With r2SCAN ΔSCF on HSE06 geometries, we obtain for a Si atom (bonded to 1 O at 1.64 Å, 1 S at 2.03 Å and 2 Ge at 2.43 to 2.44 Å; bonded to the added S; at the Si0.75Ge0.25/SiO2 interface at the channel's lower face) at a Si dangling bond (backed by two Ge and one O) with added S (charge -1; 0.9 Å into the amorphous SiO2 from the Si0.75Ge0.25/SiO2 interface at the channel's lower face) in a stack of HfO2/SiO2 on Si0.75Ge0.25(001) strained to Si (remark: atoms' shifts narrowly missed their lab check; one small model of the interface; the alloy is an ordered stand-in; the frozen core made Si's shifts 12% too large in test molecules) a Si 2p chemical shift relative to the same atom in the absence of the defect of -0.34 eV.